Computed values

InAlP2 in P-4m2, Si on Al's site, with the pure elements as reservoirs
functional: hybrid DFT (HSE06)
remark: not checked against measurements
formation energy with the Fermi level at midgap: 1.40 eV
preferred defect charge q with the electron chemical potential at mid-gap: 1 e
defect formation energy at the valence band maximum (q = +1): 0.27 eV